Simulation summary

The reaction P(SiH3)3(g) + Cl* → P(SiH3)2* + SiH3Cl(g) (exchange with a surface group; the two bonds swap partners) at a surface Si atom on Cl:Si(111) surface (simulation cell of area 1.15 nm²) was studied in r²SCAN+rVV10 (remark: not checked against measurements), where its pre-reaction adsorption energy (negative = energetically favorable) equals -0.33 eV, its final-state energy with the by-product desorbed, referenced to the isolated reactants equals 0.59 eV, its E(adsorbed products before desorption) − E(separated reactants) equals 0.33 eV and its desorption energy of the gas-phase product equals 0.25 eV. Within HSE06-D3(BJ)//r²SCAN+rVV10 with a ωB97M-V cluster correction, the etch step (*O)GeF3 + H2O(g) → *OH + GeF3(OH)(g) (H2O breaking the last Ge-O back bond; once the site has reacted with 2 HF; Ge in place of the reacting Si atom; the site also has a dative bond to *OH) on single-silanol-terminated (101) surface of α-cristobalite SiO2 with a hydroxyl density of 4.9 nm⁻² (in-plane cell area of 1.63 nm²) (remark: not checked against measurements) is found to have an energy of adsorption before reaction (negative = favourable) of -0.84 eV, a ΣE(isolated products) − ΣE(isolated reactants) of 0.26 eV, a ΔE_rxn from isolated reactants to adsorbed products (before desorption) of -0.62 eV and a desorption energy of the gas-phase product of 0.88 eV. Within rev-vdW-DF2//r²SCAN+rVV10, the reaction SiH4(g) → SiH3* + H* (dissociative adsorption) at neighbouring atoms of two dimers in one row (bare Ge and bare Ge) on clean (001) surface of germanium with 2×1 periodicity (surface supercell of 2.56 nm²) (remark: not checked against measurements) is found to have a ΔE_ads before reaction (negative if bound) of -0.28 eV and a reaction energy with the separated reactants as the zero of energy, to the product of -0.98 eV. Within ωB97M-V//r²SCAN+rVV10, the reaction N-H* + ZnEt2 → N-ZnEt* + C2H6 (first ligand exchange) on β-Si3N4(0001) with 6.0 NH2 and 6.0 NH per nm² (1.50 nm² cell) (remark: not checked against measurements) is found to have a ΔE_ads before reaction (negative if bound) of -0.75 eV, an energy change on going from the separated reactants to the separated products of -0.96 eV, a reaction energy at the most stable site found, from separated reactants to separated products of -1.32 eV, an energy of reaction from isolated reactants to adsorbed products, before any product desorbs of -1.23 eV and a desorption energy of the gaseous product of 0.27 eV. Within HSE06-D3(BJ)//r²SCAN+rVV10, the etch step HBr(g) → Br (on 1 In) + H (on 1 As) (HBr splitting its H-Br bond, starting over In and As) on clean InAs(110) (cell area 1.57 nm²) (remark: not checked against measurements) is found to have an adsorption energy of the reactant in the initial state, negative when bound of -0.45 eV and a reaction energy with the separated reactants as the zero of energy of -1.51 eV. The reaction AlMe3 → AlMe2* + Me* (dissociative adsorption) on clean a-InGaZnO4 slab (simulation cell of area 1.16 nm²) was studied in rev-vdW-DF2//r²SCAN+rVV10 (remark: not checked against measurements; one patch of a glass that a learned potential made), where its pre-reaction adsorption energy (negative = energetically favorable) equals -2.09 eV, its E_rxn of the product vs. separated reactants equals -2.95 eV and its reaction energy (from the separated reactants to the product, at the best site found) equals -3.56 eV. Within ωB97M-V//r²SCAN+rVV10, the reaction In(CH3)3(g) + H* → In(CH3)2* + CH4(g) (exchange with a surface group; the molecule's C atom bonds to the surface group's H atom, and the rest of the molecule stays on the surface) at a surface N atom on H-covered (000-1) surface of GaN (0.75 ML H coverage, 1.05 nm² surface cell) (remark: not checked against measurements) is found to have a ΔE_ads before reaction (negative if bound) of -1.87 eV, an energy change on going from the separated reactants to the separated products of -1.28 eV, an energy of reaction from isolated reactants to adsorbed products, before any product desorbs of -1.51 eV and a desorption energy of the gaseous product of 0.23 eV. The reaction O-HfCl3* + H2O → O-HfCl2(OH)* + HCl (co-reactant's ligand exchange; following O-H* + HfCl4 → O-HfCl3* + HCl; the grafted Hf is bonded to one O and two OH of the surface) on hydroxylated α-Al2O3(0001), with 15.3 bridging OH per nm² (1.37 nm² cell) was studied in RPBE//r²SCAN+rVV10 (remark: not checked against measurements), where its ΔE_ads before reaction (negative if bound) equals -0.33 eV, its energy change on going from the separated reactants to the separated products equals 0.31 eV, its energy of reaction from isolated reactants to adsorbed products, before any product desorbs equals 0.14 eV and its desorption energy of the gaseous product equals 0.17 eV. Within RPBE//r²SCAN+rVV10, the reaction SiH2(g) → SiH2* (addition to dangling bonds; the Si atom bridges the two sites) at two neighbouring atoms of a step's edge (bare C and bare C) on 4H-polytype SiC, (0001) surface with bilayer steps, remaining dangling bonds terminated by H (surface supercell of 2.62 nm²) (remark: not checked against measurements; a structure isn't fully relaxed; one of the step's bonds has already formed) is found to have a ΔE_ads before reaction (negative if bound) of -3.07 eV. Within HSE06-D3(BJ)//r²SCAN+rVV10, the reaction H2O(g) → OH* + H* (dissociative adsorption; OH goes to the Al adatom and H to the N rest atom) at an adatom and the nearest rest atom (bare Al and bare N) on AlN (000-1) surface, 2×2, Al adatoms, otherwise adsorbate-free (surface supercell of 1.00 nm²) (remark: not checked against measurements) is found to have a ΔE_ads before reaction (negative if bound) of -1.49 eV and a reaction energy with the separated reactants as the zero of energy, to the product of -3.81 eV. The reaction AsH2C(CH3)3(g) → AsHC(CH3)3* + H* (dissociative adsorption; AsHC(CH3)3 goes to the Si atom and H to the Ge atom) at neighbouring atoms of two dimers in one row (bare Si and bare Ge) on clean (001) surface of silicon with 2×1 periodicity (surface supercell of 2.36 nm²) was studied in RPBE//r²SCAN+rVV10 (remark: not checked against measurements), where its ΔE_ads before reaction (negative if bound) equals -0.52 eV. Within ωB97M-V//r²SCAN+rVV10, the ligand transfer F* + AlH(CH3)2 → H* + AlF(CH3)2, which hands H to a top Hf atom (originally bonded to 5 F and 1 O) on amorphous HfO2 with 6.7 F per nm² (1.19 nm² cell) (remark: not checked against measurements; one patch of a glass that a learned potential made; the surface is metastable, as it has a lower form) is found to have an adsorption energy of the reactant in the initial state, negative when bound of -1.91 eV, an energy change of reaction, separated reactants to products after desorption of 0.20 eV, an energy of reaction from the isolated reactants to the adsorbed products, without desorption of -1.50 eV and a product desorption energy of 1.70 eV. The etch step HF(g) → F (on 3 Rh) + H (on 3 Rh) (HF breaking its H-F bond) on clean Rh(111) surface (cell area 0.99 nm²) was studied in RPBE//r²SCAN+rVV10 (remark: not checked against measurements; its electronic state is in doubt; r2SCAN+rVV10's magnetism here may be an artefact), where its adsorption energy of the reactant in the initial state, negative when bound equals 0.08 eV and its reaction energy with the separated reactants as the zero of energy equals 0.18 eV. The ligand transfer F* + Zn(C2H5)2 → C2H5* + ZnF(C2H5), which hands C2H5 to a top Zn atom (originally bonded to 4 F and 1 O) on fluorinated (10-10)-oriented wurtzite ZnO, fluorine areal density 11.9×10¹⁴ cm⁻² (cell area 1.34 nm²) was studied in RPBE//r²SCAN+rVV10 (remark: not checked against measurements; its electronic state is in doubt; the surface is metastable, as it has a lower form), where its adsorption energy of the reactant in the initial state, negative when bound equals 0.55 eV. Within ωB97M-V//r²SCAN+rVV10, the reaction O-H* + AlMe2Cl → O-AlMeCl* + CH4 (first ligand exchange) on hydroxylated m-ZrO2(001) (7.5 bridging OH nm⁻²) (surface supercell of 1.07 nm²) (remark: not checked against measurements) is found to have a ΔE_ads before reaction (negative if bound) of -2.27 eV, an energy change on going from the separated reactants to the separated products of -2.26 eV, a reaction energy at the most stable site found, from separated reactants to separated products of -3.88 eV, an energy of reaction from isolated reactants to adsorbed products, before any product desorbs of -2.44 eV and a desorption energy of the gaseous product of 0.18 eV.